Simulation summary

Formula; Symmetry; Case; Functional; Remark; Surface energy γ [J m⁻²]
LiZrRhPb; F-43m; (110) surface, 6.9 Å film; DFT (PBEsol); -; 1.58
GaAl2PAs2(010) surface; Imm2, #44; 11.9 Å thick film; revTPSS; doubtful: it includes the strain energy of another functional's geometry; 0.79
MnInScSe3(110) surface; Cmcm, #63; 7.4 Å thick film; HSE06 hybrid DFT; "not the ground state; doubtful: it includes the strain energy of another functional's geometry"; 0.36
SnSrS2(010) surface; P2_1/m, #11; 10.4 Å thick film; DFT (PBEsol); -; 0.66
Mo3Ti3Ge2Si(10-10) surface; P-62m, #189; 12.0 Å thick film; optPBE-vdW; doubtful: it includes the strain energy of another functional's geometry; 2.09
BaCuBiSe3; P21/m; (010) surface, 4.2 Å film; r2SCAN meta-GGA; -; 0.39
CuSr2(100) surface; I4/mcm, #140; 11.4 Å thick film; PET-OMat-S (machine-learned potential); doubtful: the cells may differ in a second way, such as a distortion that only some of them made, so their differences needn't come from the stated change; 0.22
CuNiScMg(110) surface; F-43m, #216; 8.8 Å thick film; HSE06 hybrid DFT; doubtful: it includes the strain energy of another functional's geometry; 1.28